{"formula": "formation of [Ba(C2H5O7P2)(H2O)6]⁻ from aqueous [Ba(C2H6O7P2)(H2O)7] with release of H2O and H⁺", "case": "ligand, in any protonation state: 1-hydroxyethane-1,1-diphosphonate", "xc": "ωB97M-V/SMD//B3LYP-D4 with 12 explicit outer waters", "remark": "this method missed its lab check; the method's mean absolute error on like measurements is 1.6 log units", "acid ionization constant (pK_a) at 25 °C": 10.7, "standard free energy of reaction (ΔG°_r, 25 °C) [kJ mol⁻¹]": 61.2}
{"formula": "amorphous 1:1:4 indium-gallium-zinc oxide", "case": "O atom (bonded to 1 In, 1 Ga and 2 Zn; 3.54 Å from the defect) at an O vacancy holding two H (charge +2; as one H on metal and a hydroxyl; the missing O was bonded to 2 In and 2 Zn; nearest metals In at 1.9 Å, Zn at 2.1 Å, Zn at 2.2 Å, Ga at 3.1 Å and In at 3.2 Å)", "xc": "LAK on r2SCAN geometries", "remark": "such values missed their lab check; a learned potential made the glass", "¹⁷O C_Q [MHz]": 1.72}
{"formula": "clean AlSb(110) surface", "case": "reaction Al(CH3)3(g) → Al(CH3)2* + CH3* (dissociative adsorption; Al(CH3)2 goes to the Sb atom and CH3 to the Al atom) at two bonded surface atoms (bare Al and bare Sb), 1.61 nm² cell", "xc": "r2SCAN+rVV10", "Bader net atomic charge on the reacting Sb atom, transition state [e]": -1.93, "Bader net atomic charge on the reacting C atom, transition state [e]": -0.77}
{"formula": "polar orthorhombic (Pca21) Hf0.5Zr0.5O2 with Er on 6.25% of the cation sites and compensating vacancies on 1.56% of the O sites", "case": "(111) film at 0% biaxial strain, one quasi-random Hf15Zr15Er2O63 cell, uniform polarization reversal with oxygen crossing the cation planes, through Pbcm", "xc": "HSE06 on r2SCAN+rVV10 geometries", "remark": "4f levels left out", "theoretical bandgap energy (at the transition state) [eV]": 4.9}
{"formula": "S-doped wurtzite ZnO (8.33% anion substitution)", "case": "stress-free, Zn48O44S4 cell", "xc": "HSE06", "remark": "not checked against measurements", "electromechanical coupling factor kt² [%]": 6.4}
{"formula": "H GB diffusion in fcc Cu (along the Σ3(111)[1-10] STGB)", "xc": "r2SCAN", "remark": "this method missed its lab check", "segregation energy relative to the most stable site in bulk Cu (negative = favourable) [eV]": -0.01}
{"formula": "transition state for gas-phase ligand exchange between RuHF4 and BH3 to give RuH2F3 and BH2F", "case": "quartet path, step 2 of 2", "xc": "ωB97X-V", "Ru-F internuclear distance for the bond broken in going from reactants to products [Å]": 2.25, "Mayer bond order (MBO) of the Ru–F bond cleaved during the reaction": 0.20, "B-H internuclear distance for the bond broken in going from reactants to products [Å]": 2.62, "Mayer bond order (MBO) of the B–H bond cleaved during the reaction": 0.03, "d(Ru–H) for the bond formed by the reaction [Å]": 1.68, "Ru-H Mayer bond order (bond formed by the reaction)": 0.79}
{"formula": "the first transition state in the aqueous cleavage of the Si-Ge bond of Si(GeH3)3-GeH3 (a cluster model of SiGe) by F⁻ with NH4⁺", "case": "3 further explicit waters, etchant at 1 mol/L, its parts already together, associative path; at this point: Si-F forms", "xc": "ωB97M-V/SMD//B3LYP-D4", "Wiberg bond index (WBI) for the Si-Ge bond to the departing group": 0.97, "IAO atomic charge at the Si centre [e]": 0.21, "IAO-derived partial atomic charge on the Ge being displaced [e]": 0.23, "Si-F Wiberg bond order (forming bond)": 0.15}
{"formula": "an O vacancy with added F near the interface of amorphous Al2O3 on SnO(001)", "case": "2.7 Å into the SnO from interface 1", "xc": "r2SCAN+rVV10", "remark": "one site in one model; one charge is only metastable; its depth differs with its charge; the same calculation in HSE06 missed its lab check", "energy of the +1/0 transition level relative to the valence-band edge of SnO [eV]": 0.59, "energy of the +1/-1 transition level relative to the valence-band edge of SnO [eV]": 0.62, "energy of the 0/-1 transition level relative to the valence-band edge of SnO [eV]": 0.65}
{"formula": "the second transition state in the aqueous cleavage of the Si-O bond of SiF3-OSiH3 (a cluster model of SiO2) by F⁻", "case": "4 further explicit waters, etchant at 1 mol/L, associative path; at this point: Si-O forms", "xc": "ωB97M-V/SMD//B3LYP-D4", "Wiberg bond index (WBI) for the Si-O bond to the departing group": 0.64, "IAO atomic charge at the Si centre [e]": 2.02, "IAO-derived partial atomic charge on the O being displaced [e]": -1.01, "Si-O Wiberg bond order (forming bond)": 0.07}
{"formula": "amorphous Ga-Zn-O with Ga:Zn = 5:1", "case": "O atom (bonded to 3 Ga; 2.55 Å from the defect) at an O vacancy holding two H (charge 0; as two H on metals; the missing O was bonded to 3 Ga; nearest metals Ga at 1.7 Å, Ga at 1.9 Å, Ga at 2.3 Å, Ga at 3.3 Å and Ga at 3.4 Å)", "xc": "r2SCAN", "remark": "such values missed their lab check; a learned potential made the glass", "¹⁷O C_Q [MHz]": 4.53, "asymmetry parameter of the nuclear quadrupole interaction": 0.68}
{"formula": "antipolar orthorhombic (Pbca) Hf0.5Zr0.5O2 with Mg on 6.25% of the cation sites and compensating vacancies on 3.12% of the O sites", "case": "clamped to the polar phase's (111) plane at 0% biaxial strain, in its own lowest orientation, one quasi-random Hf15Zr15Mg2O62 cell", "xc": "r2SCAN+rVV10", "effective coordination number of O": 3.4, "mean bond length around O [Å]": 2.134}
{"formula": "alpha-alumina", "case": "La-on-Al substitution paired with a La-on-Al substitution, charge 0", "xc": "r2SCAN", "remark": "such values missed their lab check, which had only other elements", "defect-induced change in the 2p binding energy of one aluminum atom 5.1 Å from the center of the defect (initial-state model, relative to the perfect crystal) [eV]": 0.28}
{"formula": "OH-functionalized silicon (111) with a single Si-OH bond at each outermost atom", "case": "etch step (*Si)3Si(OH) + HCl(g) → (*Si)2SiCl(OH) + *SiH (HCl breaking the Si-Si back bond), 1.15 nm² cell", "xc": "HSE06-D3(BJ)//r2SCAN+rVV10", "remark": "r2SCAN+rVV10 missed its lab check on barriers; a higher saddle may lie on the way; a lower path may exist; the saddle covers only a later part of the step", "reaction barrier measured from the adsorbed initial state [eV]": 1.62, "energy of the transition state with respect to the infinitely separated reactants [eV]": 1.09}
{"formula": "ordered Hf0.5Zr0.5O2", "sg": "Pc", "case": "Al-on-Hf substitution, net spin 1 μB at charge 0 and 0 μB at charge -1", "xc": "DD-r2SCAN", "remark": "the same atoms are lower as another defect; such values missed their lab check", "Franck–Condon shift dFC in charge state 0, from the geometry of charge state -1 [eV]": 1.35, "SHR in charge state 0, from the geometry of charge state -1": 39, "ħω_eff, charge state q = 0, along the 0/-1 configuration coordinate [meV]": 30, "Franck–Condon shift dFC in charge state -1, from the geometry of charge state 0 [eV]": 1.55, "SHR in charge state -1, from the geometry of charge state 0": 40, "ħω_eff, charge state q = -1, along the 0/-1 configuration coordinate [meV]": 34}
{"formula": "monoclinic hafnium oxide", "sg": "P21/c", "case": "Cu at an interstitial site paired with a N-on-O substitution, charge +1, spin 1/2, on the O site with 3 Hf at a mean 2.08 Å, about C1 symmetry, nucleus: Cu with 1 N at 1.90 Å, 3 O at 1.94 to 1.95 Å and 2 Hf at 2.52 to 2.54 Å, part of the defect and with the most spin", "xc": "PBEsol on HSE06 geometries", "remark": "transition-metal guests' couplings missed their lab check; much of the isotropic part may be the PAW potential's error; the orbital term is left out, and may be large", "⁶³Cu isotropic hyperfine constant [MHz]": -94.1}